We ran r²SCAN on L10 CoPt (P4/mmm) (uniaxial strain ε = +2% along [001]) and found that its mean transverse strain ε_trans is -0.542 %.
We ran rVV10 on trigonal Zr₃S₂Se₂Te₂ (P3m1) (remark: without LO-TO splitting) and found that its highest phonon wavenumber at q = 0 (without LO–TO splitting) is 286 cm^-1.
We ran mBEEF on rhombohedral Hf₃Ge₃N₈ (R3̄m) and found that its mean atomic volume is 11.5 Å3/atom.
We ran GGA-PBEsol on orthorhombic HfTiC₂ (Pmmn) (remark: without LO-TO splitting) and found that its highest phonon wavenumber at q = 0 (without LO–TO splitting) is 682 cm^-1.
When monoclinic C₃FN (P2₁/m) is calculated with DFT-LDA (remark: doubtful: it includes the strain energy of another functional's geometry), the E_form is 0.50 eV per atom.
When rhombohedral Ti₆VMoC₄ (R3m) is calculated with GGA-PBEsol, the bulk resistivity at room temperature is 61.4 micro-ohm cm.
We ran HLE16 on rhombohedral NaH₃N₃C₃O₃Cl (R3m) and found that its ⟨ε_∞⟩ is 2.086, its zero-frequency electronic refractive index (directional average) is 1.444 and its signed birefringence (n_ε − n_ω) is -0.236.
When Pd2In3 (P-3m1) is calculated with optB88-vdW, the density of states N(E) averaged over approximately E_F ± 0.2 eV is 0.326 states/eV per atom.
We ran r2SCAN-L on tetragonal PtAu₂Zn (P4mm) and found that its density of states N(E) averaged over approximately E_F ± 0.2 eV is 0.291 states/eV per atom and its mean Fermi speed is 10.04 10⁵ m/s.
When tetragonal YAg₂In₄ (P4/mmm) (at the lattice parameters of ScAg₂In₄) is calculated with DFT-LDA, the density of states N(E) averaged over approximately E_F ± 0.2 eV is 0.352 states/eV per atom.
We ran GGA-PBEsol on rhombohedral In₂Al₂AsP₃ (R3m) and found that its lowest Γ-point phonon frequency excluding acoustic modes (imaginary reported as negative) is 41.04 cm^-1, its average lattice thermal conductivity at 300 K is 20.30 W/(m·K), its κ_ph(300 K) perpendicular to the c axis is 24.92 W/(m·K) and its κ_l,avg (300 K, no isotope scattering) is 20.35 W/(m·K).
When orthorhombic TiSiO₄ (Cmmm) (at 10 GPa) is calculated with r²SCAN, the lowest Γ-point phonon frequency excluding acoustic modes (imaginary reported as negative) is 148.9 cm^-1, the average lattice thermal conductivity at 300 K is 37.28 W/(m·K) and the κ_l,avg (300 K, no isotope scattering) is 37.70 W/(m·K).
When tetragonal TiNi₄Al₅ (P4/mmm) is calculated with DFT-LDA, the mean atomic volume is 12.2 Å3/atom.
When cubic RbKO (F4̄3m) is calculated with PET-OMat-S (machine-learned potential), the isotropic shear modulus μ (Hill approximation) is 11.67 GPa, the E_VRH is 30.42 GPa, the elastic stiffness c11 is 63.82 GPa, the elastic stiffness c12 is 6.74 GPa, the elastic stiffness c44 is 5.77 GPa and the Voigt-Reuss-Hill Poisson ratio ν_VRH is 0.303.
We ran N12 on tetragonal MgAl₂GeN₄ (I4̄2m) and found that its static ε_r is 8.7.
When tetragonal Ca₃Cd₂Al (P4/mmm) (at the lattice parameters of Ca₃Mg₂Al) is calculated with HSE, the density of states N(E) averaged over approximately E_F ± 0.2 eV is 0.496 states/eV per atom.